First-principles data

With GGA-PBEsol, we obtain for a two-dimensional (2D) nanosheet of BP an electron affinity χ of 4.30 eV.
With HSE, we obtain for a sheet of BiSbSe3 (+4% biaxial strain in its plane) (remark: doubtful) an electron affinity χ of 5.39 eV.
With GGA-PBEsol, we obtain for a sheet of InBr3 an electron affinity χ of 4.25 eV.
With r²SCAN, we obtain for a two-dimensional (2D) nanosheet of Ga2TeSe (-1% uniaxial strain in its plane, at right angles to a shortest lattice vector) (remark: doubtful) an electron affinity χ of 3.99 eV.
Calculations on a sheet of HfZrSe6 (+3% biaxial strain in its plane) with GGA-PBEsol (remark: doubtful) yield an electron affinity χ of 4.84 eV.
Calculations on a two-dimensional (2D) nanosheet of SnPt2Te6 with r²SCAN yield an electron affinity χ of 4.39 eV.
Calculations on a sheet of Mo3S4Se2 (-0.5% biaxial strain in its plane) with GGA-PBE (remark: doubtful) yield an electron affinity χ of 4.11 eV.
Calculations on a two-dimensional (2D) nanosheet of LiBr (+3.2% biaxial strain in its plane) with GGA-PBEsol yield an electron affinity χ of 2.05 eV.
Calculations on a sheet of W2Mo2Se3STe4 with GGA-PBE (remark: doubtful) yield an electron affinity χ of 4.20 eV.
Calculations on a two-dimensional (2D) nanosheet of CdF2 (+2% biaxial strain in its plane) with DFT-LDA yield an electron affinity χ of 5.02 eV.
With r²SCAN, we obtain for a two-dimensional (2D) nanosheet of Sn3S2Se4 (remark: doubtful) an electron affinity χ of 5.13 eV.
With GGA-PBEsol, we obtain for a two-dimensional (2D) nanosheet of WSeTe (+4.8% biaxial strain in its plane) (remark: doubtful) an electron affinity χ of 4.51 eV.
With GGA-PBE, we obtain for a two-dimensional (2D) nanosheet of GeSnI4 (+0.75% biaxial strain in its plane) an electron affinity χ of 4.04 eV.
Calculations on a two-dimensional (2D) nanosheet of NiO2 (+3% biaxial strain in its plane) with PW91 yield an electron affinity χ of 6.95 eV.
With HSE, we obtain for a two-dimensional (2D) nanosheet of HfTiS6 (+1% biaxial strain in its plane) (remark: doubtful) an electron affinity χ of 4.81 eV.
Calculations on a two-dimensional (2D) nanosheet of PbPTe3 with GGA-PBEsol yield an electron affinity χ of 4.05 eV.
Calculations on a two-dimensional (2D) nanosheet of VS2 (+2% biaxial strain in its plane) with PBEsol+U yield an electron affinity χ of 6.19 eV.
Calculations on a two-dimensional (2D) nanosheet of WSSe (+3% uniaxial strain in its plane, at right angles to a shortest lattice vector) with RPBE yield an electron affinity χ of 3.67 eV.
With DFT-LDA, we obtain for a two-dimensional (2D) nanosheet of MoO3 an electron affinity χ of 7.23 eV.
With BLYP, we obtain for a sheet of TiSSe (+2.4% biaxial strain in its plane) (remark: doubtful) an electron affinity χ of 5.02 eV.
With HSE, we obtain for a two-dimensional (2D) nanosheet of Pb2SSe (+1% biaxial strain in its plane) (remark: doubtful) an electron affinity χ of 2.81 eV.
With PBE+D3(BJ), we obtain for a two-dimensional (2D) nanosheet of Sb2STe2 (remark: doubtful) an electron affinity χ of 4.84 eV.
Calculations on a two-dimensional (2D) nanosheet of WMoSe4 (+3% biaxial strain in its plane) with HSE03 yield an electron affinity χ of 4.03 eV.
With GGA-PBE, we obtain for a sheet of ScAsSe2Te (remark: doubtful) an electron affinity χ of 4.42 eV.